1. CsLuTi2O6 [Amm2], at 1.5 GPa: DFT-r2SCAN longest distance from Cs to its first shell of neighbours 3.077 Å, change in volume -1.674 %
2. rhodium metal: DFT (LDA) bulk modulus 320 GPa; vs experimental value: bulk modulus = 270.4 GPa (298 K, isothermal)
3. NiRhAl2 [P4/mmm]: DFT-PBEsol (remark: without LO-TO splitting) highest zone-center phonon frequency 402 cm-1
4. Li2AgSn2 [#141]: DFT-PBE formation energy -0.30 eV/atom
5. LaRu3Si2 [P6/mmm]: DFT (LDA) density of states within about 0.2 eV of the Fermi level 0.912 states/eV per atom
6. Au2Cu2In3Sn [#25], -2% biaxial strain in the (010) plane: DFT-r2SCAN longest distance from Cu to its first shell of neighbours 2.975 Å, strain normal to the (010) plane 2.923 %
7. ordered Ge0.25Si0.75 [#160], +2.4% uniaxial strain along [0001], other dimensions held: DFT-PBEsol hole mass (harmonic mean over directions) 0.193 m_e, energy relative to the unstrained cell 6.453 meV/atom, uniaxial stress, positive in tension 4.175 GPa
8. ordered TiS1.5Se0.5 [#156], -0.75% biaxial strain in the (0001) plane: DFT (LDA) density of states within about 0.2 eV of the Fermi level 0.231 states/eV per atom
9. InGaNAs [#160], -2% uniaxial strain along [0001]: SevenNet-l3i5 (machine-learned potential) volume 19.4 Å³/atom
10. Ba2SrWO6 [#148]: DFT-PBEsol (remark: doubtful) hole mass (harmonic mean over directions) 2.717 m_e
11. NiGa2Se4 [#121], -0.5% biaxial strain in the (001) plane: SevenNet-0 (machine-learned potential) volume 23.8 Å³/atom
12. SnSbCl [P3m1], at 2 GPa: PBE+D3(BJ) lattice constant a 4.286 Å, lattice constant c 5.335 Å, density 5.399 g/cm³, mean distance to the nearest neighbour 2.897 Å, shortest distance from Sn to its first shell of neighbours 2.802 Å, longest distance from Sn to its first shell of neighbours 3.087 Å